Formula & Symmetry & Case & Functional & Remark & Result \\
\hline
CdAuCa & Pnma & r2SCAN structure, axes b < a < c & PBEsol + Boltzmann transport with a constant mean free path & the same calculation in r2SCAN missed its lab check & apparent carrier concentration from the magnitude of the mean Hall coefficient at 295 K 8.08 ×10²² cm⁻³; carrier Hall mobility normalised to a mean free path of 1 nm at 295 K 0.463 cm²/(V s) \\
bare Cu(111) surface & - & O atom (bonded to H and C) of intact adsorbed EtCOOH, coverage 1.14 per nm² & PBEsol ΔSCF on r2SCAN+rVV10 geometries & its lab check passed, but had no case like this & Fermi-referenced O 1s XPS binding energy calibrated to a single measured peak 533.45 eV \\
fcc-Al(100) with post-deposition-annealed O, 7.8 atoms/nm² placed at random & - & mean of 2 samples, 128 Å² surface cell & DFT-r2SCAN & - & mean Al-O bond length between added atoms and substrate 1.85 Å \\
amorphous SiO2 surface with an OH density of 4.1 nm⁻² & - & reaction Ru(chd)(CO)3 → Ru(chd)(CO)2* + CO (Ru(chd)(CO)3 = tricarbonyl(1,3-cyclohexadiene)ruthenium) at a full inhibitor layer of butylphosphonic acid (bound by BuPO3H2 + OH* → PC4H10O3* + H2O; 3.4 per nm²), 1.45 nm² cell & r2SCAN+rVV10 & not checked against measurements; from a constrained structure, not a true saddle; one patch of a glass that a learned potential made; the slab has a lower form & ΔE‡ relative to the separated reactants 3.37 eV; activation energy from the adsorbed state 4.13 eV; TS energy on the inhibited surface relative to that on the uninhibited surface, each at its best site 2.50 eV \\
amorphous In-Ga-Zn-O (In:Ga:Zn = 2:2:1) & - & O atom (bonded to 1 In, 1 Ga and 2 Zn at 1.90 to 2.21 Å), defect-free, quenched sample 6 & LAK on r2SCAN geometries & such values missed their lab check; a learned potential made the glass & ¹⁷O NMR quadrupolar coupling parameter C_Q 2.68 MHz \\
amorphous In-Ga-Zn oxide (In:Ga:Zn = 3:2:1) & - & O atom (bonded to 2 In, 1 Ga and 1 Zn; 3.96 Å from the defect) at an O vacancy holding one H (charge +1; as H on metal; the missing O was bonded to 2 In and 1 Zn; nearest metals In at 1.9 Å, Zn at 2.3 Å, In at 2.6 Å, Ga at 2.9 Å and Ga at 3.3 Å) & DFT-r2SCAN & not checked against measurements; a learned potential made the glass; includes a lasting rearrangement of the glass; without the cell's charged background, about 0.2 eV higher per unit of positive charge; with the core hole its sign may differ & initial-state ΔBE(O 1s) vs. the O mean in the defect-free film 1.06 eV; change in the atom's initial-state O 1s binding energy on introducing the defect 0.36 eV \\
gas-phase dissociation nPrNH2 → C2H5 + CH2NH2 & - & parent molecule: propylamine & CCSD(T)//ωB97X-D3(BJ) & not checked against measurements & dissociation energy at 0 K 3.45 eV \\
hydroxyl-covered α-Al2O3(0001) surface bearing 15.3 bridging OH groups nm⁻² & - & reaction O-H* + Ta(NMe2)5 → O-Ta(NMe2)4* + HNMe2 (first ligand exchange), 1.37 nm² cell & rev-vdW-DF2//r2SCAN+rVV10 & not checked against measurements & adsorption energy before reaction, E(adsorbed) − E(separated) -0.75 eV; energy of reaction from isolated reactants to isolated products, at the best site identified -0.75 eV; product-complex energy relative to the separated reactants (products adsorbed, not yet desorbed) 0.46 eV \\
InGaZnO4 (R3m) containing 3.1×10²¹ cm⁻³ of Ce_Ga defects (25% of Ga sites) & - & crystal with Ga and Zn in separate layers, periodic array of neutral dopants, at the undoped r2SCAN lattice, no spin-orbit coupling & TASK on r2SCAN geometries & not checked against measurements; dopant states pin the Fermi level, so the carrier count is an estimate & mean energy of the lowest minority-spin Ce f level in the conduction band (above the valence band edge) 4.50 eV; bottom of the lowest minority-spin Ce f level in the conduction band (above the valence band edge) 4.11 eV; top of the lowest minority-spin Ce f level in the conduction band (above the valence band edge) 4.56 eV; filling of the lowest minority-spin Ce f level in the conduction band 0.0 %; share on Ce of the lowest minority-spin Ce f level in the conduction band 86 % \\
gaseous SiMe2Cl2 & - & name: dichlorodimethylsilane & B2GP-PLYP-D3(BJ)//ωB97X-D3(BJ) & not checked against measurements & ionisation energy (vertical) 10.80 eV; adiabatic ionization energy 10.19 eV \\
a-Al2SiO5 & - & reaction Al-O + H2O → Al-OH + H-O of one molecule with one Al-O bond, at one 1.92 Å bond picked for a low transition state, with the attacked Al bonded to 5 O, and the leaving O to 3 Al at angles of 124° and 127° to the bond & r2SCAN+rVV10 & barely checked against measurements; a learned potential made the glass; probably about 0.2 eV too low, to judge by coupled cluster on molecules; the search is unsure in glasses with a metal; a higher saddle may lie on the way & relative TS energy ΔETS (w.r.t. the gas-phase reactant and guest-free glass) -1.19 eV; Ea (from the molecule's lowest state next to the bond) 0.55 eV \\
amorphous Ta2O5 surface with an OH density of 4.7 nm⁻² & - & reaction HfI4 → HfI3* + I*, 1.27 nm² cell & HSE06-D3(BJ)//r2SCAN+rVV10 & r2SCAN+rVV10 missed its lab check on barriers; a lower path may exist; one patch of a glass that a learned potential made; the saddle covers only part of the step; the slab has a lower form & ΔE‡ relative to the separated reactants -2.26 eV \\
gas-phase reaction MoCl5(PH3) → MoCl5 + PH3 & - & - & a collision-limit estimate on r2SCAN-D4//PBE0-D3(BJ) & not checked against measurements & log10 of the upper-bound first-order rate constant (s⁻¹) in the high-pressure limit at 200 °C 10.5; log10 of the upper-bound first-order rate constant (s⁻¹) in the high-pressure limit at 300 °C 11.6; log10 of the upper-bound first-order rate constant (s⁻¹) in the high-pressure limit at 400 °C 12.3 \\
bare Ru(0001) & - & tricarbonyl(trimethylenemethane)ruthenium adsorbed on a full inhibitor layer of trichloro(propyl)silane (bound by Si(nPr)Cl3 → SiC3H7Cl* + 2 Cl*; 1.3 per nm²), 1.57 nm² cell & transition-state theory on optB88-vdW//r2SCAN+rVV10 & not checked against measurements; the inhibitors move aside, over an unknown barrier; with estimated vibrations & activation energy of non-dissociative desorption at 250 °C (Arrhenius) 1.19 eV; log10 of the molecular desorption rate constant in s⁻¹ at 150 °C 4.0; log10 of the molecular desorption rate constant in s⁻¹ at 250 °C 6.8; log10 of the molecular desorption rate constant in s⁻¹ at 350 °C 8.6 \\
HfO2:Ce (Pca2₁, Ce on 6.25% of cation sites) & - & (111) film at 0% biaxial strain, one quasi-random Hf30Ce2O64 cell, uniform polarization reversal with oxygen crossing the cation planes, through Pbcm & DFT (LDA) & the same calculation in r2SCAN+rVV10 missed its lab check; real films switch at far lower fields & intrinsic coercive field for forward switching, from the steepest slope of the energy path 19.6 MV/cm; homogeneous-switching coercive field from the path's steepest slope, backward 19.8 MV/cm \\
the aqueous cleavage of the Si-Si bond of Si(OH)-Si at a corner of a ten-atom cage cut from silicon and capped with H, as on a (111) face (a cluster model of silicon) by F⁻ & - & 3 further explicit waters, etchant at 1 mol/L, associative path & B3LYP-D4/C-PCM & this method missed its lab check & G(top) − G(bottom) at 25 °C for the two points that set the ωB97M-V barrier 76.4 kJ mol⁻¹ \\
an intermediate of the gas-phase ligand exchange MoI4 + BH3 → MoHI3 + BH2I & - & triplet, with both the old and the new bonds & PBE0-D3(BJ)//ωB97X-D3(BJ) (ωB97X-V for some structures) & not checked against measurements & enthalpy change from the free reactants at 298 K -95.0 kJ mol⁻¹ \\
rutile-type TiO2 with 2 Ce substituted for Ti per 8 formula units & - & one quasi-random cell, stress-free, space group P1, the ideal rutile cell's axes a ≤ b & DFT (LDA) & the same calculation in PBEsol on the r2SCAN+rVV10 structure missed its lab check; the rutile cell is partly reconstructed & high-frequency dielectric constant along a 6.99; ion-clamped dielectric constant along b 7.05; cc component of the high-frequency dielectric tensor ε∞ 8.30 \\
gaseous TiF4(OMe2)⁻ & - & doublet, anion of: (dimethyl ether)tetrafluorotitanium & ωB97X-D3(BJ) & - & vibrational zero-point energy 2.440 eV \\
gaseous IrO2H & - & name: hydridodioxoiridium & CCSD(T)//ωB97X-D3(BJ) & not checked against measurements & ionisation energy (vertical) 10.91 eV; adiabatic ionization energy 10.85 eV; vertical electron affinity (VEA) 1.25 eV; adiabatic electron affinity (AEA) 1.76 eV; vertical photodetachment energy of the anion 1.92 eV \\
NH3 on Si0.5Ge0.5(100)-(2×1):H, one H on every dimer atom & - & coverage 0.82 per nm², intact & r2SCAN+rVV10 & one random arrangement of the alloy & surface distortion energy 0.01 eV; distortion energy of the adsorbate, E_dist,ads 0.00 eV; interaction term of the adsorption energy, with adsorbate and surface in their deformed geometries -0.28 eV; nonlocal vdW term of the adsorption energy -0.12 eV; change in zero-point energy upon adsorption 0.04 eV; ω_max of the adsorbate (harmonic) 3581 cm-1 \\
Si28B24N54C8H10 model of amorphous SiBCN with 8 at.% hydrogen & - & reaction B-C + NH3 → B-NH2 + H-C of one molecule with one B-C bond, at one 1.62 Å bond picked as typical, with the attacked B bonded to 2 N and 1 C, and the leaving C to 3 B and 1 Si at angles of 104°, 113° and 133° to the bond & PBE0-D3(BJ) on r2SCAN+rVV10 geometries & barely checked against measurements; the glass is a bond-switching model; this glass's gap and easiest reactions may be those of defects; probably about 0.2 eV too low, to judge by coupled cluster on molecules & relative TS energy ΔETS (w.r.t. the gas-phase reactant and guest-free glass) 2.08 eV \\
amorphous oxide of In and Ga in the atomic ratio 1:2 & - & Ga atom (bonded to 4 O; 3.31 Å from the defect) at an O vacancy holding two H (charge +2; as one H on metal and a hydroxyl; the missing O was bonded to 4 Ga; nearest metals Ga at 1.8 Å, Ga at 2.0 Å, Ga at 2.2 Å, Ga at 2.2 Å and Ga at 3.3 Å) & DFT-r2SCAN & such values missed their lab check; a learned potential made the glass & C_Q(⁷¹Ga) -20.7 MHz; EFG asymmetry parameter η 0.47 \\
clean (110)-oriented NiAl surface & - & C atom (bonded to 3 H and N; C-N 1.44 Å) of intact adsorbed Al(NMe2)3, coverage 1.08 per nm² & RPBE ΔSCF on r2SCAN+rVV10 geometries & its lab check passed, but had no case like this; the hole is probably overscreened in this small cell & Fermi-referenced C 1s XPS binding energy calibrated to a single measured peak 285.05 eV \\